DFT results

DFT (r2SCAN) predicts that Ce-doped InGaZnO<sub>4</sub> (R3m, 25% of In sites substituted, 3.1×10²¹ cm⁻³) (crystal with Ga and Zn in separate layers, periodic array of neutral dopants, at the undoped r2SCAN lattice, no spin-orbit coupling) (remark: not checked against measurements; dopant states pin the Fermi level, so the carrier count is an estimate) has a mean energy of the minority-spin Ce f level in the conduction band (above the valence band edge) of 4.82 eV, a bottom of the minority-spin Ce f level in the conduction band (above the valence band edge) of 4.57 eV, a top of the minority-spin Ce f level in the conduction band (above the valence band edge) of 5.38 eV, a filling of the minority-spin Ce f level in the conduction band of 0.0 % and a share on Ce of the minority-spin Ce f level in the conduction band of 91 %.